{"compound": "AgZn2BSe4", "space_group": "I-42m", "system": "(102) surface", "method": "r2SCAN", "ionization potential [eV]": 5.59}
{"compound": "tin tungstate", "space_group": "P213", "system": "(201) surface plane", "method": "PBEsol", "ionization potential [eV]": 6.45}